First-principles data

zinc-blende GaAs, complex formed by an As antisite on the Ga site and a vacant Ga site, charge -2, spin 1/2, about Cs symmetry, nucleus: As with 3 Ga at 2.43 to 2.44 Å, 7.84 Å from the atom with the most spin by PBEsol on HSE06 geometries (remark: rough, as it's sensitive to the k-mesh) -> quadrupole coupling eQVzz/h of ⁷⁵As -22.6 MHz